{"formula": "MnFeSSe", "sg": "R3m, #160", "case": "(11-20) surface plane, 3.5-Å-thick slab", "xc": "WC", "remark": "doubtful", "WF [eV]": 4.7}
{"formula": "TiHfSi2", "sg": "P21/m, #11", "case": "(010) surface plane, 7.4-Å-thick slab", "xc": "DFT (r2SCAN)", "WF [eV]": 3.8}
{"formula": "SrPb", "sg": "Cmcm", "case": "(010) surface, 12.2 Å film", "xc": "DFT (PBE)", "WF [eV]": 2.3}
{"formula": "maslovite (BiPtTe)", "case": "(001) surface plane, 10.2-Å-thick slab", "xc": "DFT (PBE)", "WF [eV]": 4.3}
{"formula": "MoN", "sg": "P63/mmc", "case": "(10-10) surface, 9.8 Å film", "expt.": "MoN (phase not stated): work function = 5.33 eV (capacitor top electrode material)", "xc": "DFT (PBEsol)", "WF [eV]": 4.9}
{"formula": "PtSSe", "case": "substitutional As on the S site (As_{S}) in a sheet, dopant: As, 25%", "xc": "optB88-vdW", "remark": "doubtful", "WF [eV]": 5.9}
{"formula": "TaScB2", "sg": "Pmn21, #31", "case": "(100) surface plane, 4.7-Å-thick slab", "xc": "DFT (PBE)", "WF [eV]": 3.3}
{"formula": "Co2GeSi", "sg": "P21, #4", "case": "(100) surface plane, 13.5-Å-thick slab", "xc": "DFT (PBE)", "WF [eV]": 4.3}
{"formula": "IrO2 (iridium oxide)", "sg": "P42/mnm, #136", "case": "(100) surface plane, 4.5-Å-thick slab", "xc": "optB86b-vdW", "WF [eV]": 6.2}
{"formula": "Ti2CN", "sg": "P4/mmm, #123", "case": "(110) surface plane, 6.4-Å-thick slab", "xc": "DFT (LDA)", "WF [eV]": 3.9}
{"formula": "MoNb2CN2", "sg": "P-6m2, #187", "case": "(11-20) surface plane, 4.4-Å-thick slab", "xc": "DFT (r2SCAN)", "WF [eV]": 4.0}
{"formula": "body-centered cubic gold", "case": "(111) surface plane, 16.2-Å-thick slab", "expt.": "Au (Fm-3m): work function = 5.3 eV (single crystal, (111) face)", "xc": "PBE+D3(BJ)", "WF [eV]": 5.0}